Computed values

La2Co2NiPt [Imm2]
functional: GGA-PBEsol
DOS within ~0.4 eV of EF: 0.864 states/eV per atom
spin polarisation near the Fermi level: -15.40 %
max. atomic spin moment ms: 0.439 Bohr magnetons
total energy with respect to the Pmma configuration with 0% unlike-atom pairs: -50.31 meV per atom

Mo3VS8 [P-6m2], at 1.5 GPa
functional: rev-vdW-DF2
DOS within ~0.4 eV of EF: 0.185 states/eV per atom
spin polarisation near the Fermi level: -12.34 %
max. atomic spin moment ms: 0.568 Bohr magnetons

CsTlTcFCl5 [Imm2]
functional: HSE
remark: doubtful: the run may have ended in a false, metastable or unconverged electronic or spin state
DOS within ~0.4 eV of EF: 0.343 states/eV per atom

Y5S6 [C2/m]
functional: AM05
DOS within ~0.4 eV of EF: 0.355 states/eV per atom

In5GaP2As4 [P4mm], at 1.5 GPa
functional: HSE
DOS within ~0.4 eV of EF: 0.382 states/eV per atom

MnPt3Se8 [C2/m]
functional: OFR2
DOS within ~0.4 eV of EF: 0.265 states/eV per atom
spin polarisation near the Fermi level: 12.01 %
max. atomic spin moment ms: 3.258 Bohr magnetons

NiPdPt6Ge4 [Pm]
functional: GGA-PBEsol
DOS within ~0.4 eV of EF: 0.310 states/eV per atom

LaIrBiO6 [P-31c]
functional: MS-B86bl
DOS within ~0.4 eV of EF: 0.384 states/eV per atom
spin polarisation near the Fermi level: -41.56 %
max. atomic spin moment ms: 0.640 Bohr magnetons

VCu2 [Cmcm]
functional: GGA-PBEsol
DOS within ~0.4 eV of EF: 0.929 states/eV per atom

Co3AuIn5Sn3 [Cm]
functional: HSE
DOS within ~0.4 eV of EF: 0.431 states/eV per atom

Zr6GeSb2 [P-62m], P-62m order with 50% unlike pairs
functional: AM05
DOS within ~0.4 eV of EF: 0.637 states/eV per atom

Sc3Ge4 [Cmcm]
functional: optB88-vdW
DOS within ~0.4 eV of EF: 0.368 states/eV per atom